the reaction Ru(C2H5)Cp(CO)* → RuCp(CO)* + C2H5* on Ru(10-11)
functional: rev-vdW-DF2
remark: this method missed its lab check; a bond is so stretched that an adsorbate may be little more than its pieces; the barrier may be far too high, as the path may not begin at the reactant's lowest pose; the path may not begin at the reactant's pose
Ea from the adsorbed reactant: 0.98 eV

CHCC(ads) → CHC(ads) + C(ads) on Mo(111)
functional: rev-vdW-DF2
remark: this method missed its lab check
Ea from the adsorbed reactant: 1.13 eV

CFCO* fragmentation step giving CF* + CO* on an Rh(211) slab
functional: optB88-vdW//rev-vdW-DF2
remark: the same calculation in rev-vdW-DF2 missed its lab check
Ea from the adsorbed reactant: 0.70 eV

BH2OC(CH3)(CHC(CH3)(O))* → BH2* + acac* on Ir(211), acac: acetylacetonate
functional: rev-vdW-DF2
remark: this method missed its lab check; a bond is so stretched that an adsorbate may be little more than its pieces; the barrier may be far too high, as the path may not begin at the reactant's lowest pose; the saddle is mainly another motion than the bond's breaking; further bonds break past the saddle
Ea from the adsorbed reactant: 0.81 eV